| Formula | Case | Functional | Remark | Isotropic hyperfine coupling constant of ⁶⁷Zn [MHz] | b(⁶⁷Zn) (hyperfine convention A∥ = a + 2b) [MHz] |
|---|---|---|---|---|---|
| OZn | Cu at the Zn position neighboring N at the O position (Cu_Zn–N_O), charge -1, spin 1/2, about C3v symmetry, nucleus: Zn with 1 N at 1.92 Å and 3 O at 2.01 to 2.03 Å, 3.09 Å from the atom with the most spin, mean of 3 alike | PBEsol on HSE06 geometries | the isotropic part lacks core polarization | -4.09 | -1.67 |
| AlN | Be at the Al position neighboring Zn at the Al position (Be_Al–Zn_Al), charge -1, spin 1/2, about Cs symmetry, nucleus: Zn with 4 N at 1.96 to 2.24 Å, part of the defect, 2.24 Å from the atom with the most spin | r2SCAN on HSE06 geometries | the isotropic part lacks core polarization | -45.4 | 8.92 |